Compound  Symmetry  Theory  Magnetic moment [μB per atom]
cubic TlNaCs2H6  #225  DFT (r2SCAN)  0.00